Simulation summary

DFT-HSE06 predicts that the (11-20) V2NAs surface in P63/mmc (7.6 Å thick film) has a computed electronic band gap of 0.00 eV.
DFT (LDA) gives the neutral V_As defect (site 3 of 4) in BeAs2 in P21/c (arsenic-rich, 48 atoms/cell) (remark: doubtful: it includes the strain energy of another functional's geometry) a defect formation enthalpy ΔHf of 2.94 eV.
DFT-HSE06 predicts that the (100) In3NP2 surface in Imm2 (7.9 Å thick film) has a computed electronic band gap of 1.70 eV.
DFT-HSE06 gives BeZnSi2As4 in I-4 a ΔEf of -0.29 eV atom⁻¹.